DFT results

When Y4CON2 in R-3m is calculated with PBEsol, the V/N is 14.7 A^3/atom.
When Be3Zn4MgTe8 in P-4 is calculated with r2SCAN, the heat of formation is -0.57 eV per atom.
When Al6Tl4Na4Si6O24BrF in R3 is calculated with HSE06, the κ_L along a at 300 K (HSE06, BTE) is 1.29 W/m·K, the lattice thermal conductivity along the b axis at 300 K from the Boltzmann transport equation with HSE06 is 1.29 W/m·K, the c-axis κ_l at T = 300 K obtained by solving the BTE at the HSE06 level is 1.26 W/m·K, the κ-weighted median phonon MFP (HSE06, BTE, 300 K) is 10.0 nm, the average isotopically pure lattice thermal conductivity at 300 K (BTE, HSE06) is 1.28 W/m·K and the four-phonon scattering fraction for heat-carrying phonons at 300 K (BTE, HSE06) is 18.7 %.
We ran r2SCAN on W2NaN3 in R-3m and found that its magnetic moment is 0.00 μ_B/atom.